DFT results

Li10Mg3Zn7N10 in Pmn2_1 by r2SCAN -> ρ_calc 4.19 g/cc, energy above the lowest-energy combination of other phases 1 meV per atom, cohesive energy 3.14 eV per atom
ullmannite-type IrSbSe by r²SCAN+rVV10 -> ρ_calc 10.92 g/cc, energy above the lowest-energy combination of other phases -129 meV per atom, cohesive energy 4.92 eV per atom; vs experiment: density 11.04 g/cm³ (pyrite type, 298 K, ordered, X-ray density)
yellow-phase RbSnI3 in Pnma by r²SCAN+rVV10 -> ρ_calc 4.52 g/cc, energy above the lowest-energy combination of other phases 15 meV per atom, cohesive energy 2.74 eV per atom
CuAu5 in Imm2 by r2SCAN -> ρ_calc 16.98 g/cc, energy above the lowest-energy combination of other phases 53 meV per atom, cohesive energy 3.47 eV per atom, electronic DOS g(EF) 0.28 per eV per atom